DFT results

HSE06 ΔSCF on r2SCAN geometries gives a Zn atom (neighbours O at 1.90, 1.91 and 1.98 Å; H at 1.70 Å; nearest metal Ga at 2.94 Å; 1.7 Å from the defect) at an O vacancy holding one H (charge -1; as H on metal; the missing O was bonded to 1 In, 1 Ga and 1 Zn; nearest metals Zn at 2.0 Å, In at 2.1 Å, Ga at 2.2 Å, Ga at 2.6 Å and Ga at 2.9 Å) in a-InGaZnO4 (remark: not checked against measurements; a learned potential made the glass; it may ionize in a larger cell; metals trap two of the electrons, and in HSE06 such forms are almost never as stable as charge +1; without the cell's charged background, about 0.2 eV higher per unit of positive charge) a Zn 2p binding energy relative to the average for zinc in the defect-free film of -0.17 eV.